{"compound": "SiO₂-covered Si(001) (model #3)", "system": "Si atom (bonded to 1 H at 1.48 Å, 1 O at 1.75 Å and 2 Si at 2.29 to 2.33 Å; bonded to the added H; 1.8 Å into the Si from the interface) at a regular Si-Si bond with added H (charge +1; 1.1 Å into the Si from the interface) in a stack", "method": "r2SCAN ΔSCF on HSE06 geometries", "remark": "atoms' shifts narrowly missed their lab check; one small model of the interface; the named bond stays whole, and another breaks; the frozen core made Si's shifts 12% too large in test molecules", "silicon 2p core-electron binding energy relative to its average inside the Si with the defect absent [eV]": 1.40}
{"compound": "tetragonal strontium titanium oxide", "system": "Al-on-Ti substitution, charge +1, spin 1, about C1 symmetry, nucleus: Sr with 12 O at 2.66 to 2.86 Å, 2.84 Å from the atom with the most spin", "method": "DD-PBE0 on HSE06 geometries", "remark": "some of the distortion may be the host's own; the isotropic part lacks core polarization", "isotropic ⁸⁷Sr hyperfine coupling constant [MHz]": 3.01, "dipolar hyperfine coupling constant T of ⁸⁷Sr (A∥ = a_iso + 2T) [MHz]": -0.15}
{"compound": "normal-density amorphous SiO₂ generated by bond switching", "system": "one Ne atom", "method": "PBE0-D3(BJ) on r2SCAN+rVV10 geometries", "remark": "not checked against measurements; the glass is a bond-switching model", "dissolution energy at the most favourable site (referenced to the free gas, negative for binding, 5-cell median) [eV]": -0.09}
{"compound": "orthorhombic Pca2_1 ZrO₂:Al (6.25% of cation sites) with compensating vacancies on 1.56% and additional uncompensated vacancies on 1.56% of the O sites", "system": "zero external stress, random alloy modelled by one Zr₃₀Al₂O₆₂ SQS", "method": "r2SCAN+rVV10", "Bader charge of Al (average) [e]": 2.59, "Bader charge of Zr (average) [e]": 2.65, "Bader charge of O (average) [e]": -1.36}
{"compound": "elementary step cyclo[C(CH₃)(SiI₃)CHCHCHCH]* → cyclo[C(CH₃)(SiI₂)CHCHCHCH]* + I* on ScSi(010) (Sc/Si termination, lattice parameters c < a < b)", "method": "r2SCAN+rVV10//rev-vdW-DF2", "remark": "the same calculation in rev-vdW-DF2 missed its lab check; it probably has a faster way to split; no saddle, as the path falls straight to the products; a reactant or product has no intact minimum", "top of the proposed energy profile, with the gas-phase reactant as the zero of energy [eV]": -3.14}
{"compound": "IrAl", "space_group": "Pm3̄m, No. 221", "system": "self-supporting film (orientation (110), thickness 1.06 nm), 5 atomic planes, ordered array of 7.9 O adatoms per nm² on the upper surface", "method": "PBEsol on rescaled r2SCAN geometries", "DOS(EF) normalised by the number of atoms in the conductor [states/(eV atom)]": 0.277}
{"compound": "otherwise bare GaN(101̄0)", "system": "reaction NH2* → NH* + H* (decomposition of an adsorbed fragment; the group's H moves to a surface N atom that is three or more bonds from its site, and its N atom bonds to a surface Ga atom that is two bonds from its site) at two bonded surface atoms (Ga-NH2 and N-H), periodic surface cell, 1.32 nm²", "method": "rev-vdW-DF2//r2SCAN+rVV10", "remark": "r2SCAN+rVV10 missed its lab check on barriers", "Ea from an intermediate [eV]": 1.45, "reverse activation barrier Ea(rev) [eV]": 1.09}
{"compound": "gaseous B(AsH3)", "system": "name: (arsine)boron", "method": "ωB97X-D3(BJ)", "R_B–As [Å]": 2.280}
{"compound": "clean (110) surface of tungsten", "system": "reaction Ta(NtBu)(NMe2)3 → Ta(NtBu)(NMe2)2* + NMe2* (Ta(NtBu)(NMe2)3 = (tert-butylimido)tris(dimethylamido)tantalum), A = 1.13 nm², P = 10 Pa", "method": "transition-state theory on r2SCAN+rVV10", "remark": "this method missed its lab check on sticking probabilities", "log10 A (s⁻¹), reaction from the adsorbed state, 250 °C": 13.3, "base-10 logarithm of the unimolecular rate constant from the adsorbed state in s⁻¹ at 250 °C": 10.8}
{"compound": "fragmentation of an isolated TiCl₃(NH₃) molecule into TiCl₃⁻ and NH₃ upon electron attachment", "method": "r2SCAN-D4//ωB97X-D3(BJ)", "remark": "not checked against measurements", "thermochemical threshold Eth(0 K) [eV]": -0.67}
{"compound": "CO adlayer on the Si-terminated TaSi₂ (101̄2) facet", "system": "cell cross-section 1.53 nm^2", "method": "rev-vdW-DF2", "surface work function at 5.9 adsorbates/nm² [eV]": 5.51, "average Bader charge per adsorbate at a coverage of 5.9 nm⁻² [e]": -1.06, "surface work function at 9.8 adsorbates/nm² [eV]": 5.67, "average Bader charge per adsorbate at a coverage of 9.8 nm⁻² [e]": -0.51, "surface work function at 13.1 adsorbates/nm² [eV]": 5.72, "average Bader charge per adsorbate at a coverage of 13.1 nm⁻² [e]": -0.58}
{"compound": "Rh(C₂H₄)₂(acac)(a) → Rh(C₂H₄)₂(a) + acac(a) on rhodium(211)", "system": "acac: acetylacetonate", "method": "r2SCAN+rVV10//rev-vdW-DF2", "remark": "the same calculation in rev-vdW-DF2 missed its lab check; the slab's lower magnetic state isn't used", "energy barrier for the surface reaction from the adsorbed initial state [eV]": 0.53, "transition-state energy relative to the gas-phase reactant [eV]": -2.85}
{"compound": "a-Si₃N₄ surface bearing 4.3 NH₂ groups and 4.3 NH groups per nm²", "system": "reaction N-H* + MoCl5 → N-MoCl4* + HCl at a full inhibitor layer of hexafluoroacetylacetone (enol) (bound by Hhfac + NH2* → C5HO2F6* + NH3; 1.7 per nm²), less one molecule per cell,, A = 1.16 nm², P = 10 Pa", "method": "transition-state theory on HSE06-D3(BJ)//r2SCAN+rVV10", "remark": "not checked against measurements; its edge-sharing tetrahedra may be unusually reactive; one patch of a glass that a learned potential made; the slab has a lower form; with estimated vibrations", "activation energy for reaction out of the adsorbed state from the Arrhenius equation at 400 °C [eV]": 1.25, "base-10 logarithm of the unimolecular rate constant from the adsorbed state in s⁻¹ at 400 °C": 3.8, "base-10 logarithm of the reverse rate coefficient in s⁻¹ at 400 °C": 9.3, "base-10 logarithm of the reactive sticking coefficient, 400 °C": -3.2}
{"compound": "layer of atomic O on the Ir(111) surface", "system": "O coverage of 10.3 atoms/nm²", "method": "RPBE on rescaled rev-vdW-DF2 geometries", "remark": "the same calculation in rev-vdW-DF2 missed its lab check on pure metals", "mean adsorption energy per O atom (O taken from gaseous H2O minus H2, negative if exothermic) [eV]": 1.22}
{"compound": "anatase titania", "space_group": "I4₁/amd, No. 141", "system": "interstitial H atom paired with an Al-on-Ti substitution, charge 0, atom: O with 1 H at 0.98 Å, 1 Al at 1.96 Å and 2 Ti at 2.10 to 2.22 Å, 1.0 Å from the defect", "method": "r²SCAN", "ground-state Bader charge of O [e]": -1.38, "change in O Bader charge relative to the perfect crystal [e]": -0.22}
{"compound": "gas-phase dissociative electron attachment e⁻ + n-C5H12 → nBu + CH3⁻", "system": "parent molecule: pentane", "method": "CCSD(T)//ωB97X-D3(BJ)", "remark": "not checked against measurements", "thermochemical threshold Eth(0 K) [eV]": 3.71}